{"formula": "wurtzite GaN", "sg": "P63mc", "case": "O on N's site next to a vacancy of Ga, charge 0, spin 1, about Cs symmetry, nucleus: Ga with 4 N at 1.88 to 1.99 Å, 4.68 Å from the atom with the most spin", "xc": "HSE06", "remark": "the ground state is unsure; the isotropic part lacks core polarization", "principal ⁶⁹Ga hyperfine value (smallest in size) [MHz]": -7.96, "principal ⁶⁹Ga hyperfine value (middle in size) [MHz]": -9.81, "principal ⁶⁹Ga hyperfine value (largest in size) [MHz]": -10.0}